Simulation summary

crystal & system & functional & remark & result \\
\hline
gaseous Rh(OH)3F3 & - & ωB97X-D3(BJ) & - & permanent electric dipole moment (μ) 2.60 D \\
gaseous Pt(CH3O)2(CO)2 & - & ωB97X-D3(BJ) & - & permanent electric dipole moment (μ) 3.37 D \\
gaseous Ir(N(CH3)2)(CO)3 & - & ωB97X-D3(BJ) & - & permanent electric dipole moment (μ) 1.33 D \\
gaseous IrO(CH2CHCH2)(CO)3 & - & ωB97X-D3(BJ) & a species has a lower, rearranged form & permanent electric dipole moment (μ) 3.56 D \\
gaseous doublet RuH2F3 & - & ωB97X-D3(BJ) & a species has a lower, rearranged form; a species is a high-lying doublet, not what would really form & permanent electric dipole moment (μ) 0.96 D \\
gaseous Ti(CH3)2F2 & - & ωB97X-D3(BJ) & - & permanent electric dipole moment (μ) 1.77 D \\
gaseous Hf(vinyl)(NMe2)3 & name: tris(dimethylamido)(vinyl)hafnium & ωB97M-V without VV10//ωB97X-D3(BJ) & - & magnitude of the dipole moment 1.39 D \\
gaseous SiH2(N(CH3)2)(NHC(CH3)3) & - & ωB97X-D3(BJ) & - & permanent electric dipole moment (μ) 1.28 D \\
gaseous Sc(CH3O)2Cl & - & ωB97X-D3(BJ) & - & permanent electric dipole moment (μ) 3.81 D \\
gaseous Pt(CH3O)2F4 & - & ωB97X-D3(BJ) & - & permanent electric dipole moment (μ) 5.56 D \\
gaseous RuH2(PF3)4 & - & ωB97X-D3(BJ) & - & permanent electric dipole moment (μ) 0.09 D \\
gaseous SiCl2(CH3)(N(CH3)2) & - & ωB97X-D3(BJ) & - & permanent electric dipole moment (μ) 2.75 D \\
gaseous Ru(C20H28) (C20H28 has SMILES CC(C)(C)C([c-]1cccc1)C([c-]1cccc1)C(C)(C)C) & from the crystal with space group P21212, 2 formula units per primitive cell, an ordered model of a disordered crystal & rev-vdW-DF2 & - & net dipole moment 1.36 D; harmonic frequency of the softest vibrational mode 43 cm⁻¹; Ru-C bond length (avg.) 2.169 Å \\
gaseous Cd2(C12H28NP2Se2)2(Me)2 (C12H28NP2Se2 has SMILES CC(C)P(=[Se])(N=P([Se-])(C(C)C)C(C)C)C(C)C) & from the crystal with space group P-1, 1 formula unit per primitive cell & rev-vdW-DF2 & - & net dipole moment 0.00 D; harmonic frequency of the softest vibrational mode 18 cm⁻¹; Cd-Se bond length (avg.) 2.792 Å; Cd-C bond length (avg.) 2.186 Å \\
gaseous Ni(EtCp)Cl & - & ωB97X-D3(BJ) & - & permanent electric dipole moment (μ) 4.10 D \\
gaseous Pt(CO)2(thf) & name: dicarbonyl(tetrahydrofuran)platinum & ωB97M-V without VV10//ωB97X-D3(BJ) & - & magnitude of the dipole moment 4.35 D \\
gaseous V(NtBu)Cl3 & name: (tert-butylimido)trichlorovanadium & ωB97M-V without VV10//ωB97X-D3(BJ) & - & magnitude of the dipole moment 4.39 D \\
gaseous RuH(Me-amd)2(CH3)(CO) & Me-amd: N,N'-dimethylacetamidinate & ωB97X-D3(BJ) & a species has a lower, rearranged form & permanent electric dipole moment (μ) 3.77 D \\
gaseous Ti(N(CH3)2)2ClI & - & ωB97X-D3(BJ) & - & permanent electric dipole moment (μ) 4.90 D \\
gaseous C18H54AsN3Si6 (SMILES C[Si](C)(C)N([As](N([Si](C)(C)C)[Si](C)(C)C)N([Si](C)(C)C)[Si](C)(C)C)[Si](C)(C)C) & from the crystal with space group P21/c, 4 formula units per primitive cell, an ordered model of a disordered crystal & rev-vdW-DF2 & - & net dipole moment 0.64 D; As-N bond length (avg.) 1.934 Å; Si-N bond length (avg.) 1.774 Å; Si-C bond length (avg.) 1.887 Å \\
gaseous Mo(HCOO)(acac)2(OH) & acac: acetylacetonate & ωB97X-D3(BJ) & - & permanent electric dipole moment (μ) 6.30 D \\
gaseous Sb(NHMe)3 & name: tris(methylamido)antimony & ωB97M-V without VV10//ωB97X-D3(BJ) & - & magnitude of the dipole moment 0.57 D \\
gaseous SiF2(CH2CH3)2 & - & ωB97X-D3(BJ) & - & permanent electric dipole moment (μ) 2.47 D \\
gaseous Y(C11H24N3)(C5H5)2 (C11H24N3 has SMILES CC(C)[N-]C(=NC(C)(C)C)NC(C)C) & from the crystal with space group Pbca, 8 formula units per primitive cell, hypothetical packing copied from the Er analogue & rev-vdW-DF2 & - & net dipole moment 3.97 D; Y-N bond length (avg.) 2.322 Å; Y-C bond length (avg.) 2.667 Å \\
gaseous HfH2Cl2 & - & ωB97X-D3(BJ) & - & permanent electric dipole moment (μ) 0.22 D \\
gaseous Sn(CH3O)4 & - & ωB97X-D3(BJ) & - & permanent electric dipole moment (μ) 0.01 D \\
gaseous SbCl2(NEt2) & name: dichloro(diethylamido)antimony & ωB97M-V without VV10//ωB97X-D3(BJ) & - & magnitude of the dipole moment 3.59 D \\
gaseous Mo(NH2O)(acac)2(OH) & acac: acetylacetonate & ωB97X-D3(BJ) & - & permanent electric dipole moment (μ) 1.77 D \\
gaseous Ta(OOH)Br4 & - & ωB97X-D3(BJ) & - & permanent electric dipole moment (μ) 2.41 D \\
gaseous Nb((CH3)3CNH)(N(CH3)2)3(NH2NH) & - & ωB97X-D3(BJ) & - & permanent electric dipole moment (μ) 2.11 D \\
gaseous Co(acac)(C2H4) & name: (acetylacetonato)(ethylene)cobalt & ωB97M-V without VV10//ωB97X-D3(BJ) & - & magnitude of the dipole moment 0.99 D \\
gaseous Pt(OH)2F4 & - & ωB97X-D3(BJ) & - & permanent electric dipole moment (μ) 3.23 D \\